DFT results

adsorbate-free Ru (0001) facet, surface Ru atom (bonded to 9 Ru, and to Si of the adsorbate; level with the adsorbate-free surface's top heavy atom; one of 2 alike) beside reacted SiI4 (split into Si (on Ru) and 4 × I (on Ru)), adsorption density 0.99 nm⁻²; r²SCAN ΔSCF on r²SCAN+rVV10 geometries (remark: its lab check passed, but had no case like this; other products may be lower); binding energy of the Ru 3d5/2 photoemission line (zero at the Fermi level, calibrated using one measured line): 279.53 eV; ruthenium 3d5/2 core-electron binding energy shift (ΔCEBE) from the same level in the substrate: -0.47 eV; initial-state Ru 3d5/2 chemical shift referenced to the substrate signal: -0.45 eV; final-state (screening) contribution to the Ru 3d5/2 binding energy shift from the substrate line: -0.02 eV